First-principles data

amorphous SiO₂ surface at a coverage of 4.1 OH per nm², N atom (in a molecule with no bond to the surface; bonded to 2 C and Zr; one of 3 alike) of intact adsorbed ZrCp(NMe2)3, coverage 0.69 × 10¹⁴ cm⁻² by r2SCAN ΔSCF on r2SCAN+rVV10 geometries (remark: not checked against measurements; one small patch, and a learned potential made the glass; the surface is metastable, as it has a lower form; at best metastable, as a reacted form is lower) -> N 1s core-level binding-energy shift relative to N bonded to 2 C and Zr in gaseous ZrCp(NMe2)3, averaged over 3 such atoms 0.66 eV, initial-state part of the N 1s shift (relative to N bonded to 2 C and Zr in gaseous ZrCp(NMe2)3, a mean over 3 such atoms) 1.31 eV, final-state (screening) part of the N 1s shift (relative to N bonded to 2 C and Zr in gaseous ZrCp(NMe2)3, a mean over 3 such atoms) -0.65 eV